{"compound": "the reaction NH2NH* → NH2N* + H* on Ir(100)", "method": "optB88-vdW//rev-vdW-DF2", "remark": "the same calculation in rev-vdW-DF2 missed its lab check", "transition-state energy relative to the adsorbed reactant [eV]": 1.14}
{"compound": "breakdown of RhO(CH2CHCH2) already adsorbed on rhodium (100) into RhO* and CH2CHCH2*", "method": "RPBE//rev-vdW-DF2", "transition-state energy relative to the adsorbed reactant [eV]": 0.29}
{"compound": "reaction CH3* → CH2* + H* on Si-terminated tetragonal MoSi2(112) precovered with 6.5 CH3 per nm²", "system": "1.24 nm² of surface per periodic cell", "method": "rev-vdW-DF2", "remark": "this method missed its lab check on clean surfaces' barriers; the surface itself rearranges; the layer rearranges into a higher form than its reference, and a lower one may exist; the layer has a lower arrangement that the search missed; may include a further rebuilding of the surface", "transition-state energy relative to the adsorbed reactant [eV]": 0.48}
{"compound": "the reaction (CH3)2NNH2* → N(CH3)2* + NH2* on Ru(0001) precovered with 0.6 cymene per nm²", "system": "1.59 nm² cell, cymene: p-cymene", "method": "rev-vdW-DF2", "remark": "this method missed its lab check on clean surfaces' barriers", "transition-state energy relative to the adsorbed reactant [eV]": 0.35}
{"compound": "the reaction Hf(NH)I3* → Hf(NH)I2* + I* on Hf/N-terminated HfN(100)", "method": "optB88-vdW//rev-vdW-DF2", "remark": "the same calculation in rev-vdW-DF2 missed its lab check", "transition-state energy relative to the adsorbed reactant [eV]": 0.60}
{"compound": "reaction AlH3(N(CH3)3)* → AlH2(N(CH3)3)* + H* on Al/Rh-terminated RhAl(110) precovered with 15.8 Al per nm²", "system": "1.01 nm² of surface per periodic cell", "method": "optB88-vdW//rev-vdW-DF2", "remark": "the same calculation in rev-vdW-DF2 missed its lab check on clean surfaces' barriers; the surface itself rearranges; an adsorbed state may be short-lived; the barrier may be too high, as the path starts above the reactants' lowest state", "transition-state energy relative to the adsorbed reactant [eV]": 0.58}
{"compound": "CH3CH_ads → CH2CH_ads + H_ads on aluminum-terminated Ni2Al3(10-11)", "method": "r²SCAN+rVV10//rev-vdW-DF2", "remark": "the same calculation in rev-vdW-DF2 missed its lab check", "transition-state energy relative to the adsorbed reactant [eV]": 1.09}
{"compound": "elementary step RuCl2* → RuCl* + Cl* at the Al/Ru-terminated (110) surface of RuAl", "method": "optB88-vdW//rev-vdW-DF2", "remark": "the same calculation in rev-vdW-DF2 missed its lab check; the barrier may be too low, as DFT didn't follow the whole path", "transition-state energy relative to the adsorbed reactant [eV]": 0.41}
{"compound": "the reaction SiI2OCH(CH3)2* → CH3CH(CH3)O* + SiI2* on Si/Ti-terminated Ti5Si3(0001)", "method": "optB88-vdW//rev-vdW-DF2", "remark": "the same calculation in rev-vdW-DF2 missed its lab check; the program warned about an electronic state; the saddle has no imaginary mode on a rigid slab", "transition-state energy relative to the adsorbed reactant [eV]": 0.98}
{"compound": "splitting of surface-bound SiH3Cl into adsorbed SiH2Cl and one hydrogen adatom on the silicon-terminated (10-12) face of TaSi2 precovered with 6.5 iodine atoms per square nanometer", "system": "1.53 nm² of surface per periodic cell", "method": "RPBE//rev-vdW-DF2", "remark": "the surface itself rearranges; an adsorbed state may be short-lived; the barrier may be far too high, as the path may not begin at the reactant's lowest pose; the layer rearranges into a higher form than its reference, and a lower one may exist; the search may have missed a lower arrangement of the layer; getting through the layer probably has a higher barrier; the reactant is unbound in this method, so this means little", "transition-state energy relative to the adsorbed reactant [eV]": 1.85}
{"compound": "elementary step *SiF → *F + *Si on Pt(111)", "method": "RPBE//rev-vdW-DF2", "remark": "the saddle has no imaginary mode on a rigid slab; the top lies below the separated reactants or products", "transition-state energy relative to the adsorbed reactant [eV]": 2.52}
{"compound": "SiH3N(CH3)2* ⟶ SiH2N(CH3)2* + H* on a 10.1 nm⁻² F-precovered, Si-terminated RhSi(011) surface (MnP type, b < a < c)", "system": "1.58 nm² of surface per periodic cell", "method": "RPBE//rev-vdW-DF2", "remark": "the surface itself rearranges; the layer rearranges into a lower form than its reference; it may split as it lands; the layer has a lower arrangement that the search missed; counts from the reactant's rearranged layer; may include a further rebuilding of the surface", "transition-state energy relative to the adsorbed reactant [eV]": 0.35}
{"compound": "dissociation of adsorbed CH3CH2I into adsorbed C2H5 and I on CH2CHCH2-precovered Mo(110) (2.7 CH2CHCH2 per nm²)", "system": "1.12 nm² of surface per periodic cell", "method": "optB88-vdW//rev-vdW-DF2", "remark": "the same calculation in rev-vdW-DF2 missed its lab check on clean surfaces' barriers", "transition-state energy relative to the adsorbed reactant [eV]": 0.21, "reverse reaction barrier with respect to separately adsorbed products [eV]": 2.19, "coverage-induced shift of the transition-state energy from its clean-surface value, both relative to the gas phase [eV]": 0.21}
{"compound": "reaction AlH(Cp)* → Al(Cp)* + H* on Al/Cu-terminated η2-CuAl(001) (axes b < c < a)", "method": "r²SCAN+rVV10//rev-vdW-DF2", "remark": "the same calculation in rev-vdW-DF2 missed its lab check; the top lies below the separated reactants or products", "transition-state energy relative to the adsorbed reactant [eV]": 0.43}
{"compound": "reaction Ni(CH2CHCH2)2* → Ni(CH2CHCH2)(CH2CCH2)* + H* on Ni-terminated δ-Ni2Si(100) (axes b < a < c) precovered with 7.6 H per nm²", "system": "1.05 nm² of surface per periodic cell", "method": "rev-vdW-DF2", "remark": "this method missed its lab check on clean surfaces' barriers; the layer rearranges into a higher form than its reference, and a lower one may exist; the barrier may be too low, as DFT didn't follow the whole path", "transition-state energy relative to the adsorbed reactant [eV]": 1.00, "energy of the activated complex relative to the reactant in the gas phase [eV]": -1.38}
{"compound": "reaction SiH3N(CH3)2* → N(CH3)2* + SiH3* on the Ni/Si termination of NiSi(111) precovered by CH2CHCH2 at 1.7 per nm²", "system": "1.16 nm² of surface per periodic cell", "method": "RPBE//rev-vdW-DF2", "remark": "an adsorbed state may be short-lived; the reactant is unbound in this method, so this means little", "transition-state energy relative to the adsorbed reactant [eV]": 0.18}
{"compound": "the reaction Al(CH3)2Cl* → Al(CH3)Cl* + CH3* on Al-terminated Al3Ti(110) precovered with 17.1 Al per nm²", "system": "1.4 nm² cell", "method": "rev-vdW-DF2", "remark": "this method missed its lab check on clean surfaces' barriers; the barrier may be too high, as the path starts above the reactants' lowest state", "transition-state energy relative to the adsorbed reactant [eV]": 0.33, "energy of the activated complex relative to the reactant in the gas phase [eV]": -0.59}
{"compound": "CH2CHC_ads → CHCHC_ads + H_ads on silicon-terminated Mo5Si3(110)", "method": "r²SCAN+rVV10//rev-vdW-DF2", "remark": "the same calculation in rev-vdW-DF2 missed its lab check", "transition-state energy relative to the adsorbed reactant [eV]": 1.42}
{"compound": "the reaction Ta(CH3O)4(NH)* → Ta(CH3O)3(NH)* + CH3O* on N-terminated ε-TaN(10-11)", "method": "r²SCAN+rVV10//rev-vdW-DF2", "remark": "the same calculation in rev-vdW-DF2 missed its lab check; the barrier may be too low, as DFT didn't follow the whole path", "transition-state energy relative to the adsorbed reactant [eV]": 0.15}
{"compound": "the reaction Al(N(CH3)2)(dmap)* → Al(N(CH3)2)* + dmap* on Al-terminated NiAl(100)", "system": "dmap: 1-dimethylamino-2-propoxide", "method": "rev-vdW-DF2", "remark": "this method missed its lab check; only an estimate, as no saddle converged", "transition-state energy relative to the adsorbed reactant [eV]": 1.03}
{"compound": "the reaction RuCl2(CO)3* → RuCl2(CO)2* + CO* on Ru/Si-terminated CsCl-type RuSi(110) precovered with 10.3 H per nm²", "system": "0.97 nm² cell", "method": "rev-vdW-DF2", "remark": "this method missed its lab check on clean surfaces' barriers", "transition-state energy relative to the adsorbed reactant [eV]": 0.43, "energy of the activated complex relative to the reactant in the gas phase [eV]": -1.78, "coverage-induced shift of the transition-state energy from its clean-surface value, both relative to the gas phase [eV]": 0.87}
{"compound": "SiCl2OC(CH3)(CHC(CH3)(O))* → acac* + SiCl2* on Co/Si-terminated CoSi2(110)", "system": "acac: acetylacetonate", "method": "r²SCAN+rVV10//rev-vdW-DF2", "remark": "the same calculation in rev-vdW-DF2 missed its lab check", "transition-state energy relative to the adsorbed reactant [eV]": 0.54}
{"compound": "reaction AlH(Me-amd)* → Al(Me-amd)* + H* on Cu(111)", "system": "Me-amd: N,N'-dimethylacetamidinate", "method": "optB88-vdW//rev-vdW-DF2", "remark": "the same calculation in rev-vdW-DF2 missed its lab check", "transition-state energy relative to the adsorbed reactant [eV]": 0.15}
{"compound": "the reaction Zr(CH3)Br3* → ZrBr3* + CH3* on Al-terminated D023-ZrAl3(110)", "method": "rev-vdW-DF2", "remark": "this method missed its lab check; the saddle has no imaginary mode on a rigid slab", "transition-state energy relative to the adsorbed reactant [eV]": 0.64}